First-principles data

- reaction Si3H8* → SiH3SiH2* + SiH3* on Si-terminated PtSi(011) (axes b < a < c) precovered with 15.8 Si per nm², periodic surface cell of 1.58 square nanometres: harmonic transition-state theory on optB88-vdW//rev-vdW-DF2 (remark: the same calculation in rev-vdW-DF2 missed its lab check on clean surfaces' barriers; the surface itself rearranges; the layer rearranges into a lower form than its reference; the search may have missed a lower arrangement of the layer) 300 °C reverse rate constant per site at unit coverages, log10(k/s⁻¹) -11.2
- indium zinc oxide (amorphous, 2 In per 1 Zn), O atom (bonded to 3 In and 1 Zn at 2.10 to 2.22 Å), sample 3, generated by quenching, no defect introduced: r²SCAN (remark: such values missed their lab check; a learned potential made the glass) oxygen-17 quadrupolar coupling C_Q -2.35 MHz, asymmetry parameter of the nuclear quadrupole interaction 0.31
- α-In<sub>2</sub>Se<sub>3</sub>-type monolayer of Al<sub>2</sub>S<sub>2</sub>Se (S-Al-Se-Al-S from the bottom), octahedral-metal form with centred middle anion (AbCaB), at the polar phase's lattice: PBEsol (remark: not checked against measurements) energy relative to the polar form -48.52 meV per 5-atom cell
- a free-standing (112) film of 8 cation layers cut from tetragonal (P42/nmc) Hf0.5Zr0.5O2, indexed on a 3.6 × 3.6 × 5.2 Å cell, Hf and Zr in alternate planes, with 1 NH3 taken up on each face per 37 Å² cell: r2SCAN+rVV10 (remark: not checked against measurements; it may have no barrier to the lower form; sensitive to the arrangement of H; only metastable) mean cation–anion bond length in cation layer 7 (numbered from the higher-vacuum-level side) 2.110 Å, mean cation–anion bond length in cation layer 8 (numbered from the higher-vacuum-level side) 2.091 Å